Simulation summary

## Al2Cu [I4/mcm, #140], randomly distributed Co_Cu substitutional defects, defect-to-lattice-site ratio 11.9:100, corresponding to 36% of the copper positions
DFT-PBEsol results
d_min(Co–Co): 2.37 Å
shortest Co–Cu distance: 2.36 Å
shortest Co–Al distance: 2.40 Å
d_min(Cu–Cu): 2.32 Å
shortest Cu–Al distance: 2.45 Å
d_min(Al–Al): 2.64 Å